First-principles data

Crystal & Case & Theory & Remark & Adsorbate-induced vacuum level shift relative to the adsorbate-free surface [eV] \\
\hline
bare (10-10) facet of hexagonal wurtzite ZnO & intact adsorbed EtOH, coverage 0.75 × 10¹⁴ cm⁻² & r2SCAN on r2SCAN+rVV10 geometries & - & -0.53 \\
β-Si$_{3}$N$_{4}$(0001) termination carrying 6.0 NH$_{2}$ + 6.0 NH per nm² & intact adsorbed Hf(NEtMe)4, coverage 0.67 × 10¹⁴ cm⁻² & r2SCAN on r2SCAN+rVV10 geometries & - & -0.10 \\
pristine (1-102) facet of α-phase Al$_{2}$O$_{3}$ & reacted HCl (split into Cl (on Al) and H (on O)), coverage 0.82 × 10¹⁴ cm⁻² & r2SCAN on r2SCAN+rVV10 geometries & other products may be lower & 0.49 \\
α-cristobalite SiO$_{2}$(101) at a surface fluorine coverage of 4.9 nm⁻² & intact adsorbed N2H4, coverage 0.61 × 10¹⁴ cm⁻² & r2SCAN on r2SCAN+rVV10 geometries & - & -0.98 \\
hydroxylated anatase TiO$_{2}$(001) surface (4.7 terminal OH/nm²) & reacted MeSO3H (split into CH3O3S (on Ti) and H (on O)), coverage 0.78 × 10¹⁴ cm⁻² & r2SCAN on r2SCAN+rVV10 geometries & the real surface's full reconstruction is left out; other products may be lower & -0.94 \\
hydroxylated (0001) surface of hexagonal La$_{2}$O$_{3}$ with 10.0 OH groups per nm² & adsorbed product of the step O-H* + Si2Cl6 → O-Si(SiCl3)Cl2* + HCl (SiCl3 = trichlorosilyl), coverage 0.83 × 10¹⁴ cm⁻² & r2SCAN on r2SCAN+rVV10 geometries & one of several forms of this termination; the surface is metastable, as it has a lower form; the product may have lower forms & 2.11 \\
a-HfO$_{2}$ (6.7 F/nm²) & intact adsorbed hexafluoroacetylacetone (enol), coverage 0.84 × 10¹⁴ cm⁻² & r2SCAN on r2SCAN+rVV10 geometries & one small patch, and a learned potential made the glass; the surface is metastable, as it has a lower form; a bond of the surface opens & 0.25 \\
Si(111) with a full monolayer of Cl, one bound to each top Si atom & reacted Si2H6 (split into SiH3 (on Si) and ClH3Si (with Cl from the slab, with no bond to the surface)), coverage 0.87 × 10¹⁴ cm⁻² & r2SCAN on r2SCAN+rVV10 geometries & other products may be lower & -0.21 \\
bare monoclinic-phase ZrO$_{2}$ (-111) substrate & intact adsorbed AlCl3, coverage 0.75 × 10¹⁴ cm⁻² & r2SCAN on r2SCAN+rVV10 geometries & at best metastable, as a reacted form is lower & 0.80 \\
bare β-Ga2O3(010) & reacted Si2H6 (split into H5Si2 (on O) and H (on Ga)), coverage 0.73 per nm² & r2SCAN on r2SCAN+rVV10 geometries & the surface is metastable, as it has a lower form; other products may be lower & -0.56 \\